Computed values

crystal; symmetry; case; method; remark; formation energy [eV]
Li2CdSiGe2; R3m, rhombohedral; neutral antisite germanium on the silicon sublattice, 24-atom cell, μ_i = μ_i(pure element); PBE; -; -0.29
GaAs; R-3m, rhombohedral; neutral antisite gallium on the arsenic sublattice, 28-atom supercell, As-rich conditions; PBEsol; -; 1.63
ZnAl; R-3m, rhombohedral; neutral antisite zinc on the aluminum sublattice, 50-atom supercell, Zn-rich conditions; PBE; -; 0.09
ordered W0.5Mo0.5Al5; P312, trigonal; neutral aluminum-site vacancy (site 3 of 5), 36-atom cell, μ_i = μ_i(pure element); PET-MAD-S 1.6 (machine-learned potential); -; 1.75
YB2C2; P4/mbm, tetragonal; neutral boron-site vacancy, 40-atom cell, μ_i = μ_i(pure element); rev-vdW-DF2; doubtful: it includes the strain energy of another functional's geometry; 2.89
GeC; -; neutral germanium-site vacancy in a sheet, 32-atom supercell, C-rich conditions; PET-OMat-S (machine-learned potential); -; 9.35
zinc-blende AlAs; F-43m; neutral Al vacancy, 32-atom cell, As-rich; PBEsol+D3(BJ); doubtful: it includes the strain energy of another functional's geometry; 3.65
InAlO3; R32, rhombohedral; neutral oxygen-site vacancy (next to 2 Al and 2 In), 40-atom cell, μ_i = μ_i(pure element); PBEsol; -; 3.57
ordered In0.5Ga0.5S; P-6m2, hexagonal; neutral indium-site vacancy, 32-atom cell, μ_i = μ_i(pure element); PBE+D3(BJ); -; 2.66
Ge2SiN4; I-42d, tetragonal; neutral nitrogen-site vacancy, 28-atom cell, μ_i = μ_i(pure element); LAK; doubtful: it includes the strain energy of another functional's geometry; 3.75
ordered Ge0.5Si2.5C; Amm2, orthorhombic; neutral hydrogen interstitial defect, 32-atom cell, μ_i = μ_i(pure element); PBEsol; -; 0.82
SnGe2SiO8; C2/m, monoclinic; neutral oxygen self-interstitial, 36-atom cell, μ_i = μ_i(pure element); SevenNet-l3i5 (machine-learned potential); -; 2.13
ZrSiS; P4/nmm, tetragonal; neutral sulfur-site vacancy, 24-atom cell, μ_i = μ_i(pure element); revPBE; doubtful: it includes the strain energy of another functional's geometry; 3.00
SnTe2; I41/amd, tetragonal; neutral antisite tin on the tellurium sublattice, 24-atom supercell, Te-rich conditions; r2SCAN+rVV10; doubtful: it includes the strain energy of another functional's geometry; 0.48
TiSTe; -; neutral titanium-site vacancy in a sheet, +3% in-plane biaxial strain, 36-atom supercell, referenced to the pure elements; MACE-MPA-0 (machine-learned potential); -; 3.83
ScAlO3; R32, rhombohedral; neutral antisite scandium on the aluminum sublattice, 40-atom cell, μ_i = μ_i(pure element); r²SCAN; -; -1.22
Pt3Ni5Si8; Cm, monoclinic; neutral nickel-site vacancy (site 4 of 4), 32-atom cell, μ_i = μ_i(pure element); optB88-vdW; doubtful: it includes the strain energy of another functional's geometry; 1.27
YGe2NbO8; I-4, tetragonal; neutral niobium self-interstitial, 24-atom cell, μ_i = μ_i(pure element); vdW-DF-cx; doubtful: it includes the strain energy of another functional's geometry; 3.51
rocksalt ZnO; -; neutral oxygen self-interstitial, 32-atom supercell, Zn-rich conditions; WC; doubtful: it includes the strain energy of another functional's geometry; 4.26
GeSiCSn; Pm; neutral Si vacancy (next to 4 Ge), 24-atom cell, from the pure elements; vdW-DF-cx; doubtful: it includes the strain energy of another functional's geometry; 0.20
Hf2AgCd; P4mm, tetragonal; neutral cadmium self-interstitial, -1.5% biaxial (001) strain, 32-atom supercell, elemental reference states; MACE-MPA-0 (machine-learned potential); -; 2.89
NaLiNb2O6; R3, rhombohedral; neutral sodium-site vacancy, 40-atom cell, μ_i = μ_i(pure element); SevenNet-l3i5+D3(BJ) (machine-learned potential); -; 4.57
Al4SiO8; C2/m, monoclinic; neutral oxygen self-interstitial, 26-atom cell, μ_i = μ_i(pure element); PBEsol; doubtful: it includes the strain energy of another functional's geometry; 1.91
TaW3S4Se4; P3m1, trigonal; neutral sulfur-site vacancy (site 3 of 4), 36-atom cell, μ_i = μ_i(pure element); PET-OMat-S (machine-learned potential); doubtful: it includes the strain energy of another functional's geometry; 3.25
ordered WS1.5Te0.5; P3m1, trigonal; neutral tellurium self-interstitial, 24-atom cell, μ_i = μ_i(pure element); PBE+D3(BJ); -; 4.94
SiO2; Ima2; neutral O vacancy (site 3 of 3), 36-atom cell, O-rich; SevenNet-l3i5 (machine-learned potential); -; 5.45
Ti3Se4; P63/m, hexagonal; neutral titanium-site vacancy, 28-atom supercell, Se-rich conditions; r²SCAN; doubtful: it includes the strain energy of another functional's geometry; -0.70
TiNbRu2; P4/mmm, tetragonal; neutral ruthenium-site vacancy, 32-atom cell, μ_i = μ_i(pure element); PBEsol; -; 1.35
rutile-type ZrO2; P42/mnm, tetragonal; neutral zirconium-site vacancy, 24-atom supercell, O-rich conditions; MACE-MPA-0 (machine-learned potential); doubtful; 3.81
Mo2S2SeTe; P3m1; neutral Mo vacancy (site 4 of 4), 36-atom cell, from the pure elements; LDA; doubtful: it includes the strain energy of another functional's geometry; 5.50
PtNiSi; I-4m2; neutral Ni vacancy, 24-atom cell, from the pure elements; PET-OMat-S (machine-learned potential); -; 1.11
TiHfCN; R3m; neutral Ti vacancy, 28-atom cell, from the pure elements; optB88-vdW; doubtful: it includes the strain energy of another functional's geometry; 5.44